DFT results

Crystal	Symmetry	Theory	Remark	Result
orthorhombic Ca2RuNbO7	Ima2, #46	r2SCAN	-	enthalpy of formation -2.55 eV/atom
rhombohedral Nb2FeCo2Sb3	R3m, #160	r2SCAN	-	mass density 7.71 g/cc; signed distance to the hull of all other phases (positive above) 212 meV per atom; cohesive energy (E_coh) 4.43 eV/atom; Fermi-level density of states 0.23 per eV per atom
hexagonal WMo2N3	P63/mcm, #193	r2SCAN	-	enthalpy of formation -0.47 eV/atom
VAsO4	I41md	r²SCAN+U	-	enthalpy of formation -1.90 eV/atom
tetragonal LiLuO2	I41/amd, #141	r2SCAN	-	mass density 7.46 g/cc; signed distance to the hull of all other phases (positive above) 8 meV per atom; cohesive energy (E_coh) 6.03 eV/atom
P2SeS4	C2/c	TASK	-	calculated band gap 2.58 eV
triclinic MgPtMoO6	P-1, #2	r2SCAN	-	atomic volume 10.8 Å³ per atom
CaMnHf2Se6	C2/m	r²SCAN+rVV10	-	mass density 5.98 g/cc; signed distance to the hull of all other phases (positive above) 37 meV per atom; cohesive energy (E_coh) 5.07 eV/atom
tetragonal YBiSnO6	I4mm, #107	r²SCAN+rVV10	-	calculated band gap 0.00 eV
triclinic Ni2Sb2Te5	P1, #1	r²SCAN+rVV10	-	total magnetic moment per atom 0.00 Bohr magnetons per atom
hexagonal Co3Pd	P63/mmc, #194	r2SCAN	-	mass density 9.89 g/cc; signed distance to the hull of all other phases (positive above) 24 meV per atom; cohesive energy (E_coh) 4.56 eV/atom; Fermi-level density of states 0.44 per eV per atom
rhombohedral Ta5Ge	R-3m, #166	r2SCAN	-	atomic volume 18.0 Å³ per atom
hexagonal Zr2TiO6	P-62m, #189	HSE06	-	calculated band gap 2.80 eV
trigonal Cr2SnBi4	P-3m1, #164	r²SCAN+rVV10	-	maximum magnetic moment on an individual atom 2.98 μB; magnetization 0.00 T; absolute spin polarisation at the Fermi level 0.00 %
orthorhombic Ru2VO4F2	Pnnm, #58	r²SCAN+U	-	enthalpy of formation -1.86 eV/atom
trigonal MgCo3Zn2	P3m1, #156	r2SCAN	the magnetic order is undecided	total magnetic moment per atom 0.91 Bohr magnetons per atom